Computed values

NiB4O7 in Ama2; r2SCAN+U; volume 7.6 Å3/atom
Ta6Zn7 in R-3m, (20-25) surface; r²SCAN; surface energy γ 2.41 J m⁻²
KCl (muriate of potash) in P63/mmc; r²SCAN; crystal density 1.98 g cm⁻³; energy relative to the most stable decomposition products 33 meV per atom; cohesive energy 3.28 eV per atom [experiment: KCl (Fm-3m): cohesive energy = 3.45 eV per atom (from formation heats); KCl (sylvite, Fm-3m): density = 2 g/cm³ (specific gravity, rounded)]
CaCr2O7 in P21; r²SCAN; bulk elastic modulus 13 GPa
Li4B3C5 in P-6m2; r²SCAN; shear modulus of elasticity 138 GPa; Young's modulus E 326 GPa
Zr2Sc3N4 in R-3m; r²SCAN; r2SCAN square-wire resistivity ρ (w = 8 nm, T = 300 K, any SOC correction included) 36.6 μΩ cm; Drude relaxation time at 300 K (r2SCAN, with any spin-orbit correction) 11.7 fs; electron-phonon resistivity at 77 K in the Ziman approximation 2.15 μΩ cm; plasma energy ħω_p calculated with r2SCAN, including any SOC shift 3.53 eV; (1/ρ)(dρ/dT) of the phonon-limited resistivity at 300 K in r2SCAN with any SOC correction 0.451 % per K; ρ_max/ρ_min over directions (r2SCAN, SOC-corrected where applicable) 6.26
WNbCsO6 in Cc; r²SCAN; hydrostatic piezoelectric charge coefficient 23.0 pC/N; highest piezoelectric charge constant in shear 104.6 pC/N; maximum thickness-shear electromechanical coupling coefficient k² 44.0 %
kesterite SnZnAg2Te4, temperature: 900, bands: hse06, carriers: holes, doping: 19; phonons at Γ and the response to a field (r2SCAN+rVV10); DC dielectric constant specified in the AMSET settings 13.3; ħω_po 20 meV
perovskite-type Rh3LaB; DFT-LDA; crystal density 10.34 g cm⁻³; energy relative to the most stable decomposition products -34 meV per atom; density of states at the Fermi level 0.79 per eV per atom
TcReB4 in Pmm2, (110) facet; r²SCAN; WF 5.08 eV
C15 Cu2Mg; GGA-PBEsol; magnetization M 0.00 Bohr magnetons per atom
Ga2Cu2Te3Se in C2; AMSET without the carriers' screening of phonons (r2SCAN's bands fitted to HSE06's, with spin-orbit coupling); μh (AMSET, 600 K) 82 cm²/Vs; S (AMSET, p = 10¹⁹ cm⁻³, T = 600 K) 363 uV/K; AMSET-calculated p-type mobility at 600 K along the axis with the second-highest mobility 81 cm²/Vs; polar optical phonon scattering rate of holes in the pure crystal at 600 K 37.7 per ps; fraction of hole scattering due to polar phonons in the pure crystal at 600 K 91 %; σ (p = 10¹⁹ cm⁻³, 600 K, AMSET) 95 S/cm
CaMn3O4 in Pm-3m; r2SCAN+U, quasi-harmonic to first order; average linear thermal expansion coefficient at 300 K (r2SCAN+U) 15.0 ×10⁻⁶ K⁻¹; linear expansion coefficient α averaged over 300–1000 K using r2SCAN with a Hubbard U correction 16.2 ×10⁻⁶ K⁻¹; r2SCAN+U Grüneisen parameter γ at 300 K 2.11; αK_T at 300 K from r²SCAN+U 6.40 MPa/K
Cd2B9N9 in P-6; r2SCAN, from the optical spectrum; plasma frequency ωp of the free electrons 2.99 eV
ScB in R-3m, spin-orbit: if heavy; r²SCAN; ω_log (r2SCAN, with any SOC correction) 37.4 meV; r2SCAN λ⟨ω²⟩ with spin-orbit correction where applied 658 meV²
TaHfCN in R-3m, (01-18) facet; r²SCAN; surface energy γ 1.62 J m⁻²